DFT results

crystal & space group & method & result \\
\hline
AlGaSnBi2 & P42/mmc & GGA-PBEsol & crystallographic density D$_{x}$ 8.265 g/cm^3; average nearest-neighbour interatomic distance 2.995 Å; cell parameter a 3.811 Å; c-axis lattice parameter 17.52 Å \\
germanium carbide & #44 & rev-vdW-DF2 & density of electronic states g(E) within roughly 0.2 eV on either side of the Fermi level 0.257 states/eV per atom \\